First-principles data

[DFT (PBEsol)] W (space group Im-3m), randomly placed Ge atoms on W sites, 6.0 per 100 lattice sites: root-mean-square displacement of atoms from their ideal lattice positions = 0.02 Å, maximum principal strain of any cell against the equal-volume ideal crystal, uncertainty up to 2 percentage points = 0.1 %
[DFT (PBEsol)] tetragonal CuAl2 (space group I4/mcm, no. 140), randomly distributed substitutional Rh on Cu sites, 2.9 defects per 100 lattice sites, i.e. 9% of the Cu sublattice: root-mean-square displacement of atoms from their ideal lattice positions = 0.04 Å, maximum principal strain of any cell against the equal-volume ideal crystal, uncertainty up to 2 percentage points = 0.7 %
[DFT (PBEsol)] cubic CoAl (space group Pm-3m, no. 221), disorder due to antisite defects, Bragg–Williams order parameter 0.51, with 1 for perfect order and 0 for complete disorder, initialized ferromagnetically (remark: a cell changed shape, which a film might not allow): root-mean-square displacement of atoms from their ideal lattice positions = 0.27 Å, maximum principal strain of any cell against the equal-volume ideal crystal, uncertainty up to 2 percentage points = 4.5 %
[DFT (PBEsol)] cubic Ni3Al (space group Pm-3m, no. 221), disorder due to antisite defects, Bragg–Williams order parameter 0.90, with 1 for perfect order and 0 for complete disorder, initialized ferromagnetically: root-mean-square displacement of atoms from their ideal lattice positions = 0.06 Å, maximum principal strain of any cell against the equal-volume ideal crystal, uncertainty up to 2 percentage points = 1.3 %
[DFT (PBEsol)] cubic Mo (space group Im-3m, no. 229), randomly distributed substitutional Hf on Mo sites, 12.0 defects per 100 lattice sites: root-mean-square displacement of atoms from their ideal lattice positions = 0.05 Å, maximum principal strain of any cell against the equal-volume ideal crystal, uncertainty up to 2 percentage points = 0.1 %